| Compound | System | Theory | Remark | Result |
|---|---|---|---|---|
| a free-standing (010) film of 6 cation layers cut from monoclinic (P21/c) Hf0.5Zr0.5O2 | Hf and Zr in alternate planes, with 1 NH3 taken up on each face per 27 Å² cell | r2SCAN+rVV10 | not checked against measurements; sensitive to the arrangement of H | effective coordination number in cation layer 1, counted from the surface with the higher vacuum level 6.2; effective coordination number in cation layer 2, counted from the surface with the higher vacuum level 6.7; effective coordination number in cation layer 3, counted from the surface with the higher vacuum level 6.8; effective coordination number in cation layer 4, counted from the surface with the higher vacuum level 6.8; effective coordination number in cation layer 5, counted from the surface with the higher vacuum level 6.7; effective coordination number in cation layer 6, counted from the surface with the higher vacuum level 6.2 |
| free-standing HfO2 slab (parent phase: monoclinic P21/c, orientation: (010), cation layers: 6) | 2 added O (peroxo) per side per 26 Å² cell | r2SCAN+rVV10 | not checked against measurements | effective coordination number in cation layer 1 from the surface, averaged over both faces 8.0; effective coordination number in cation layer 2 from the surface, averaged over both faces 6.8; effective coordination number in cation layer 3 from the surface, averaged over both faces 6.7 |
| free-standing (112) slab of tetragonal (P42/nmc) ZrO2 with 8 cation layers | each surface loses 2 O per 37 Å² cell and gains 2 F per O lost, hkl referred to a 3.6 × 3.6 × 5.2 Å cell | r2SCAN+rVV10 | not checked against measurements | effective coordination number in cation layer 1 from the surface, averaged over both faces 5.2; effective coordination number in cation layer 2 from the surface, averaged over both faces 6.7; effective coordination number in cation layer 3 from the surface, averaged over both faces 6.05; effective coordination number in cation layer 4 from the surface, averaged over both faces 6.3 |